Calculated properties

Task: estimate the r2SCAN with HSE06 band edges result for interstitial H in YAg2GaS4 in P1 (in the growth that favours it most).
Answer: defect formation energy at the valence band maximum (q = +1) 0.18 eV and defect formation energy at the valence band maximum (q = -1) 2.73 eV

Task: estimate the r2SCAN+rVV10 with HSE06 band edges result for interstitial Ca in Ca5Bi3F in I4/mcm (in the growth that favours it most) (remark: further charges may be stable).
Answer: defect formation energy at the valence band maximum (q = +2) 3.15 eV and defect formation energy at the valence band maximum (q = +1) 2.97 eV